DFT results

Ta3VCr7Al [P3m1, No. 156]
functional: r2SCAN meta-GGA
σ_abs/V for a small spherical nanoparticle in water at λ = 400–700 nm: 8.6 μm²/μm³
σ_abs/V for a small spherical nanoparticle in water at λ = 700–1350 nm: 3.2 μm²/μm³

BaMgGa2Al [I-4m2, No. 119]
functional: r2SCAN meta-GGA
σ_abs/V for a small spherical nanoparticle in water at λ = 400–700 nm: 13 μm²/μm³
σ_abs/V for a small spherical nanoparticle in water at λ = 700–1350 nm: 5.6 μm²/μm³

AgZn3 [Pmm2, No. 25]
functional: r2SCAN meta-GGA
σ_abs/V for a small spherical nanoparticle in water at λ = 400–700 nm: 8.8 μm²/μm³
σ_abs/V for a small spherical nanoparticle in water at λ = 700–1350 nm: 4.0 μm²/μm³

Mg2Au5Ga [Pbam, No. 55]
functional: r2SCAN meta-GGA
σ_abs/V for a small spherical nanoparticle in water at λ = 400–700 nm: 14 μm²/μm³
σ_abs/V for a small spherical nanoparticle in water at λ = 700–1350 nm: 2.2 μm²/μm³

Sc4AlC2S [P-6m2, No. 187]
functional: r2SCAN meta-GGA
σ_abs/V for a small spherical nanoparticle in water at λ = 400–700 nm: 18 μm²/μm³
σ_abs/V for a small spherical nanoparticle in water at λ = 700–1350 nm: 6.9 μm²/μm³

Pd7SnBi2As2 [I4/mmm]
functional: r2SCAN meta-GGA
σ_abs/V for a small spherical nanoparticle in water at λ = 400–700 nm: 16 μm²/μm³
σ_abs/V for a small spherical nanoparticle in water at λ = 700–1350 nm: 3.3 μm²/μm³

Ag5Al2 [C2/c, No. 15]
functional: r2SCAN meta-GGA
σ_abs/V for a small spherical nanoparticle in water at λ = 400–700 nm: 19 μm²/μm³
σ_abs/V for a small spherical nanoparticle in water at λ = 700–1350 nm: 2.4 μm²/μm³

InSnBi2 [P4/mmm, No. 123]
functional: r²SCAN+rVV10
σ_abs/V for a small spherical nanoparticle in water at λ = 400–700 nm: 6.4 μm²/μm³
σ_abs/V for a small spherical nanoparticle in water at λ = 700–1350 nm: 1.8 μm²/μm³

Hf3ZrPd2 [P4mm, No. 99]
functional: r2SCAN meta-GGA
σ_abs/V for a small spherical nanoparticle in water at λ = 400–700 nm: 14 μm²/μm³
σ_abs/V for a small spherical nanoparticle in water at λ = 700–1350 nm: 4.5 μm²/μm³

Y4SnSeS2 [P2/m, No. 10]
functional: r2SCAN meta-GGA
σ_abs/V for a small spherical nanoparticle in water at λ = 400–700 nm: 21 μm²/μm³
σ_abs/V for a small spherical nanoparticle in water at λ = 700–1350 nm: 13 μm²/μm³

YPu3O8 [R-3m, No. 166]
functional: r²SCAN+U
σ_abs/V for a small spherical nanoparticle in water at λ = 400–700 nm: 7.3 μm²/μm³
σ_abs/V for a small spherical nanoparticle in water at λ = 700–1350 nm: 4.5 μm²/μm³

MnTaS4 [C2/m]
functional: r²SCAN+rVV10
σ_abs/V for a small spherical nanoparticle in water at λ = 400–700 nm: 15 μm²/μm³
σ_abs/V for a small spherical nanoparticle in water at λ = 700–1350 nm: 6.6 μm²/μm³